Calculations on S2Te2VW (space group P-6m2) with r2SCAN+rVV10 yield a ΔHf of -0.55 eV per atom.
With DFT-PBEsol, we obtain for Ga2Al3Sb5 (space group R3m) a ΔHf of -0.12 eV per atom.
With DFT-HSE06, we obtain for AgHg2InSe4 (space group I-42m) a ΔHf of -0.43 eV per atom.
With DFT-r2SCAN, we obtain for Ge3C (space group P-3m1) a ΔHf of 0.55 eV per atom.
With DFT-r2SCAN, we obtain for O4SbTa (space group Cmc21) a ΔHf of -2.36 eV per atom.
Calculations on Ag2Ga2S3Se (space group C2) with GAM yield a ΔHf of -0.47 eV per atom.
With DFT-HSE06, we obtain for Au2Ge2ScY (space group P3m1) a ΔHf of -0.87 eV per atom.
Calculations on Cs2PdTe2 (space group Immm) with DFT-r2SCAN yield a ΔHf of -0.98 eV per atom.
Calculations on Ag2CaGa4 (space group I4/mmm) with DFT (LDA) (remark: doubtful: it includes the strain energy of another functional's geometry) yield a ΔHf of -0.19 eV per atom.
Calculations on AlCa2Ga3 (space group Cm) with BEEF-vdW yield a ΔHf of -0.44 eV per atom.
With SCAN, we obtain for Al2B2MgO7 (space group R32) (remark: doubtful: it includes the strain energy of another functional's geometry) a ΔHf of -3.03 eV per atom.
With DFT-PBEsol, we obtain for Zn2SeTe (space group P3m1) a ΔHf of -0.50 eV per atom.
Calculations on BaF3Rb (space group R3c) with PET-MAD-S 1.6 (machine-learned potential) yield a ΔHf of -3.62 eV per atom.
Calculations on ZrRuAu2 (space group P4/mmm) with DFT-r2SCAN yield a ΔHf of -0.43 eV per atom.
Calculations on TlScTe2 (space group R3m) with PET-OMat-S (machine-learned potential) yield a ΔHf of -0.93 eV per atom.
Calculations on KLiNaSe4V (space group I-4) with PET-MAD-S 1.6+D3(BJ) (machine-learned potential) yield a ΔHf of -1.14 eV per atom.
Calculations on Te2V (space group P63mc) with BEEF-vdW yield a ΔHf of -0.28 eV per atom.
Calculations on Y2AlInI8 (space group P-1) with rVV10 yield a ΔHf of -1.36 eV per atom.
With DFT-HSE06, we obtain for Al3AsInP2Sb (space group P1) a ΔHf of -0.49 eV per atom.
Calculations on BN2Sc (space group P2/m) with DFT-r2SCAN yield a ΔHf of -0.57 eV per atom.
With vdW-DF-cx, we obtain for Mo3NbW (space group R3m) a ΔHf of -0.07 eV per atom.
With DFT-r2SCAN, we obtain for AsSb3Y4 (space group Cmmm) a ΔHf of -1.50 eV per atom.
Calculations on CuNiPtW (space group I-4m2) with optB86b-vdW yield a ΔHf of -0.01 eV per atom.
Calculations on AlRh2Ta (space group I4/mmm) with optPBE-vdW (remark: doubtful: it includes the strain energy of another functional's geometry) yield a ΔHf of -0.73 eV per atom.
With SCAN+rVV10, we obtain for Ag2SnSTe2 (space group Cmc21) (remark: doubtful: it includes the strain energy of another functional's geometry) a ΔHf of -0.13 eV per atom.
Calculations on IrScZn2 (space group I4/mmm) with PET-OMAD-S (machine-learned potential) yield a ΔHf of -0.57 eV per atom.
Calculations on GaInSSe (space group Pm) with DFT-r2SCAN yield a ΔHf of -0.58 eV per atom.
With DFT-HSE06, we obtain for AlCa2GeP (space group P21/m) (remark: doubtful: it includes the strain energy of another functional's geometry) a ΔHf of -0.83 eV per atom.
Calculations on BaP2Rh2 (space group I4/mmm) with DFT-HSE06 yield a ΔHf of -1.14 eV per atom.
With DFT (LDA), we obtain for AlAs4In4Sb (space group R3m) a ΔHf of -0.22 eV per atom.
With DFT-r2SCAN, we obtain for Mo3In (space group Pm-3n) a ΔHf of 0.14 eV per atom.
With rVV10, we obtain for Pt2S2Se4Zr (space group Cm) a ΔHf of -0.72 eV per atom.